glassy InGaZnO₄, O atom (bonded to 2 In, 1 Ga and 1 Zn; 3.07 Å from the defect) at interstitial H (charge +1; as a hydroxyl; nearest metals In at 2.5 Å, Ga at 2.6 Å, Ga at 2.7 Å, Zn at 2.7 Å and In at 3.0 Å)
functional: DFT (r2SCAN)
remark: such values missed their lab check; a learned potential made the glass; the sign means little, as η is near 1
quadrupole coupling C_Q of ¹⁷O: -1.85 MHz
field-gradient asymmetry η: 0.99